Within r²SCAN, O in an interstitial position in orthorhombic C2 Ga1 Ta4 in Cmcm, orthorhombic is found to have a single-atom oxygen binding energy in the host of 1.69 eV, an excess volume of the cell with one added O atom over the pristine cell of 8.7 Å3 and a net spin moment change of the simulation cell after inserting one oxygen atom of 0.00 μB.
Within r²SCAN, O in an interstitial position in rhombohedral N4 Ti1 Zr3 in R-3m, rhombohedral is found to have a single-atom oxygen binding energy in the host of 0.60 eV, an excess volume of the cell with one added O atom over the pristine cell of 11.2 Å3 and a net spin moment change of the simulation cell after inserting one oxygen atom of 0.00 μB.
Within r²SCAN, interstitial O in ZrTi4N in C2/c is found to have a single-atom oxygen binding energy in the host of 5.87 eV, an excess volume of the cell with one added O atom over the pristine cell of 1.2 Å3 and a net spin moment change of the simulation cell after inserting one oxygen atom of 0.00 μB.
Within r²SCAN, O in an interstitial position in monoclinic S7 Sc5 in C2/m, monoclinic is found to have a single-atom oxygen binding energy in the host of 2.92 eV, an excess volume of the cell with one added O atom over the pristine cell of 13.8 Å3 and a net spin moment change of the simulation cell after inserting one oxygen atom of 0.00 μB.
O in an interstitial position in trigonal C6 Fe1 Mn2 N6 in P-31m, trigonal was studied in r²SCAN (remark: with a doubt in its output), where its single-atom oxygen binding energy in the host equals 1.27 eV.
Interstitial O in IrB in P-6m2 was studied in r²SCAN (remark: with the framework broken), where its single-atom oxygen binding energy in the host equals -0.23 eV.
O in an interstitial position in orthorhombic Co2Si was studied in r²SCAN, where its single-atom oxygen binding energy in the host equals 0.17 eV, its excess volume of the cell with one added O atom over the pristine cell equals 10.4 Å3 and its net spin moment change of the simulation cell after inserting one oxygen atom equals 1.34 μB.
Within r²SCAN, O in an interstitial position in monoclinic Pd5 Si1 in C2/m, monoclinic (remark: with the framework broken) is found to have a single-atom oxygen binding energy in the host of 0.42 eV.
Within r²SCAN, O in an interstitial position in orthorhombic Pd2 Te1 in Pnma, orthorhombic is found to have a single-atom oxygen binding energy in the host of -0.14 eV, an excess volume of the cell with one added O atom over the pristine cell of 6.8 Å3 and a net spin moment change of the simulation cell after inserting one oxygen atom of 0.00 μB.
Within r2SCAN+U, an O self-interstitial in triclinic Ba1 Dy1 Fe4 O7 in P1, triclinic (remark: 4f moments left out) is found to have a single-atom oxygen binding energy in the host of 2.41 eV, an excess volume of the cell with one added O atom over the pristine cell of 6.1 Å3, a net spin moment change of the simulation cell after inserting one oxygen atom of 0.00 μB and a magnitude of the volume change on inserting one O atom of 6.15 Å3.
Interstitial O in Sr2Pt7Ga12 in P-6 was studied in r²SCAN, where its single-atom oxygen binding energy in the host equals 2.21 eV, its excess volume of the cell with one added O atom over the pristine cell equals 11.9 Å3 and its net spin moment change of the simulation cell after inserting one oxygen atom equals 0.00 μB.
Within r²SCAN, O in an interstitial position in orthorhombic Au2 In4 La1 in Pnma, orthorhombic is found to have a single-atom oxygen binding energy in the host of 2.78 eV, an excess volume of the cell with one added O atom over the pristine cell of 14.8 Å3 and a net spin moment change of the simulation cell after inserting one oxygen atom of 0.00 μB.
Interstitial O in Rh2As in Pnma was studied in r²SCAN, where its single-atom oxygen binding energy in the host equals -0.60 eV, its excess volume of the cell with one added O atom over the pristine cell equals 16.7 Å3 and its net spin moment change of the simulation cell after inserting one oxygen atom equals 0.00 μB.
Within r²SCAN, an O self-interstitial in monoclinic Gd2 O15 W4 in P21/c, monoclinic is found to have a single-atom oxygen binding energy in the host of -0.95 eV, an excess volume of the cell with one added O atom over the pristine cell of -2.1 Å3 and a net spin moment change of the simulation cell after inserting one oxygen atom of 0.00 μB.
Within r²SCAN, O in an interstitial position in orthorhombic Ge1 Nb5 in Cmmm, orthorhombic is found to have a single-atom oxygen binding energy in the host of 3.65 eV, an excess volume of the cell with one added O atom over the pristine cell of 8.5 Å3 and a net spin moment change of the simulation cell after inserting one oxygen atom of 0.00 μB.
O in an interstitial position in monoclinic C5 Hf5 Ti1 in C2/m, monoclinic was studied in r²SCAN, where its single-atom oxygen binding energy in the host equals 6.40 eV, its excess volume of the cell with one added O atom over the pristine cell equals -1.0 Å3 and its net spin moment change of the simulation cell after inserting one oxygen atom equals 0.00 μB.
Within r²SCAN, O in an interstitial position in tetragonal Nb3Si is found to have a single-atom oxygen binding energy in the host of 2.92 eV, an excess volume of the cell with one added O atom over the pristine cell of 7.2 Å3 and a net spin moment change of the simulation cell after inserting one oxygen atom of 0.00 μB.
O in an interstitial position in orthorhombic Ba1 Pt1 Si2 in Pmmn, orthorhombic was studied in revTPSS, where its single-atom oxygen binding energy in the host equals 3.89 eV, its excess volume of the cell with one added O atom over the pristine cell equals 8.9 Å3 and its net spin moment change of the simulation cell after inserting one oxygen atom equals 0.00 μB.
Within r²SCAN, O in an interstitial position in orthorhombic Ge1 Si3 Ti2 in C2221, orthorhombic (remark: in a cell of 12 atoms) is found to have a single-atom oxygen binding energy in the host of 1.35 eV and an excess volume of the cell with one added O atom over the pristine cell of 9.8 Å3.
Within r²SCAN, O in an interstitial position in tetragonal As1 In2 P1 in P-4m2, tetragonal is found to have a single-atom oxygen binding energy in the host of 1.48 eV, an excess volume of the cell with one added O atom over the pristine cell of 14.7 Å3 and a net spin moment change of the simulation cell after inserting one oxygen atom of 0.00 μB.
Within r²SCAN, an O self-interstitial in ilmenite-type MgMnO3 is found to have a single-atom oxygen binding energy in the host of -2.37 eV, an excess volume of the cell with one added O atom over the pristine cell of 10.3 Å3, a net spin moment change of the simulation cell after inserting one oxygen atom of 0.00 μB and a magnitude of the volume change on inserting one O atom of 10.3 Å3.
O in an interstitial position in monoclinic Mg1 Si1 in P21/m, monoclinic was studied in r²SCAN, where its single-atom oxygen binding energy in the host equals 4.36 eV, its excess volume of the cell with one added O atom over the pristine cell equals 6.6 Å3 and its net spin moment change of the simulation cell after inserting one oxygen atom equals 0.00 μB.
Interstitial O in Nb8Ni2PdSb4 in I-42m was studied in r²SCAN, where its single-atom oxygen binding energy in the host equals 1.70 eV, its excess volume of the cell with one added O atom over the pristine cell equals 11.9 Å3 and its net spin moment change of the simulation cell after inserting one oxygen atom equals 0.00 μB.
O in an interstitial position in cubic Hf3 Mg1 N4 in Pm-3m, cubic was studied in r²SCAN, where its single-atom oxygen binding energy in the host equals 0.44 eV, its excess volume of the cell with one added O atom over the pristine cell equals 11.2 Å3 and its net spin moment change of the simulation cell after inserting one oxygen atom equals 0.00 μB.
Within r²SCAN, O in an interstitial position in AlB2-type ZrB2 (remark: with the framework broken) is found to have a single-atom oxygen binding energy in the host of -1.17 eV.
Within r²SCAN, O in an interstitial position in orthorhombic Hf1 N3 Zr5 in Cmmm, orthorhombic is found to have a single-atom oxygen binding energy in the host of 5.02 eV, an excess volume of the cell with one added O atom over the pristine cell of -2.3 Å3 and a net spin moment change of the simulation cell after inserting one oxygen atom of 0.00 μB.
Within r²SCAN, interstitial O in wurtzite AlN in P63mc is found to have a single-atom oxygen binding energy in the host of -1.34 eV, an excess volume of the cell with one added O atom over the pristine cell of 9.4 Å3 and a net spin moment change of the simulation cell after inserting one oxygen atom of 0.00 μB.
Interstitial O in W2N3 in Cm was studied in r²SCAN, where its single-atom oxygen binding energy in the host equals -1.37 eV, its excess volume of the cell with one added O atom over the pristine cell equals 9.2 Å3 and its net spin moment change of the simulation cell after inserting one oxygen atom equals 0.00 μB.
O in an interstitial position in orthorhombic Ge3 La1 Ni5 in Cmcm, orthorhombic was studied in r²SCAN, where its single-atom oxygen binding energy in the host equals 2.24 eV, its excess volume of the cell with one added O atom over the pristine cell equals 8.9 Å3 and its net spin moment change of the simulation cell after inserting one oxygen atom equals 0.00 μB.
O in an interstitial position in orthorhombic Ni7 Pt3 in Pmm2, orthorhombic was studied in r²SCAN, where its single-atom oxygen binding energy in the host equals 0.42 eV, its excess volume of the cell with one added O atom over the pristine cell equals 11.2 Å3 and its net spin moment change of the simulation cell after inserting one oxygen atom equals 0.91 μB.
Within r²SCAN, O in an interstitial position in cubic Mo1 Zn7 in Fm-3m, cubic is found to have a single-atom oxygen binding energy in the host of 1.25 eV, an excess volume of the cell with one added O atom over the pristine cell of 10.9 Å3 and a net spin moment change of the simulation cell after inserting one oxygen atom of 0.00 μB.
Within r²SCAN, O in an interstitial position in tetragonal Ga1 Hf2 in I4/mcm, tetragonal is found to have a single-atom oxygen binding energy in the host of 5.18 eV, an excess volume of the cell with one added O atom over the pristine cell of 7.7 Å3 and a net spin moment change of the simulation cell after inserting one oxygen atom of 0.00 μB.